DFT results

HSE06 predicts that P substituting for C (P_C) in tungsten molybdenum carbide WMo2C3 in P-62m (sublattice concentration 1/18) has an electronic DOS in a window of about ±0.4 eV centered on the Fermi energy of 0.135 states/eV per atom. PBEsol gives the platinum tin antimonide Pt5SnSb in P4/mmm an electronic DOS in a window of about ±0.4 eV centered on the Fermi energy of 0.389 states/eV per atom. r²SCAN gives Ag substituting for Mg (Ag_Mg) in Mg-Y-Pt-Pd compound Mg3Y3PtPd2 in P31m (sublattice concentration 1/9) an electronic DOS in a window of about ±0.4 eV centered on the Fermi energy of 0.668 states/eV per atom. r²SCAN predicts that Hg substituting for Zn in Cu6Zn in R-3 (1 in 4) has an electronic DOS in a window of about ±0.4 eV centered on the Fermi energy of 0.289 states/eV per atom.